Simulation summary

| Crystal | Symmetry | System | Theory | Remark | Result | experimental value |
|---|---|---|---|---|---|---|
| rhombohedral Co2 Ir1 Ru1 Si8 | R3m | - | PET-OMat-S (machine-learned potential) | - | K_0 154 GPa | - |
| ScCo3P2 | P6/mmm | - | PBE | - | magnetic moment per atom 0.03 Bohr magnetons per atom | - |
| cubic Rb4 S4 Se1 | P-43m | - | PBE | - | calculated min. direct gap 1.469 eV | - |
| BaMnS3 | P63/mmc | spins ferromagnetic | r2SCAN | doubtful: so small a gap may close between the k-points | calculated electronic band gap 0.09 eV | - |
| trigonal C2 Si1 Ta1 | P3m1 | - | r2SCAN | - | cell volume per atom 12.3 Å3/atom | - |
| monoclinic As1 La2 O8 Ta1 | Cm | -3% biaxial strain in the (001) plane, other dimensions held | PBEsol | - | direction-averaged in-plane stress σ_ip (positive for tension) -10.03 GPa | - |
| orthorhombic Al2 Ti1 | Cmmm | +2.4% uniaxial strain along [100], other dimensions held | PW91 | - | electronic DOS in a window of about ±0.2 eV centered on the Fermi energy 0.476 states/eV per atom | - |
| tetragonal In2 La1 Sn1 | P4/mmm | +1.5% biaxial strain in the (110) plane | MACE-MPA-0 (machine-learned potential) | - | energy relative to the unstrained structure 3.524 meV atom⁻¹; direction-averaged in-plane stress σ_ip (positive for tension) 1.337 GPa | - |
| orthorhombic ordered Ge0.5Si0.5O2 | Pnc2 | - | GW (G₀W₀@PBE) | - | calculated min. direct gap 5.862 eV | - |
| monoclinic ordered Hf0.5Zr0.5N | C2/m | +2% uniaxial strain along [100] | PET-OMAD-S (machine-learned potential) | - | energy relative to the unstrained structure 3.879 meV atom⁻¹; σ_uniaxial (tensile > 0) 5.225 GPa | - |
| monoclinic Ag1 Al1 S1 Se1 | Cc | - | PBE | - | harmonic mean of the directional hole effective masses 0.500 m0 | - |
| tetragonal Ba1 O6 Pb1 Sn2 | P4/mmm | -1.6% biaxial strain in the (001) plane | SevenNet-0 (machine-learned potential) | - | energy relative to the unstrained structure 6.942 meV atom⁻¹; direction-averaged in-plane stress σ_ip (positive for tension) -4.980 GPa | - |
| rock-salt InN | Fm-3m | on the lattice of ScN | WC | - | calculated electronic band gap 0.62 eV | unstrained InN (phase not stated): band gap = 0.7 eV (approximate, revised value) |
| monoclinic Al3 O6 Sc1 | Cm | - | PBEsol | - | average distance from the Sc site to its 5 nearest neighbors 1.977 Å | - |
| NaCl-type thallium iodide | - | - | PBE | - | harmonic mean of the directional hole effective masses 0.423 m0 | - |
| tetragonal Be1 Mg3 O4 | I-42m | - | PET-OMat-S (machine-learned potential) | - | c44 97.76 GPa; polycrystalline Poisson's ratio ν (Hill average) 0.271; longitudinal sound velocity v_l (polycrystalline) 8.945 km s⁻¹; shear sound speed (polycrystalline) 5.015 km s⁻¹; Debye temperature from elastic wave velocities 752.5 K | - |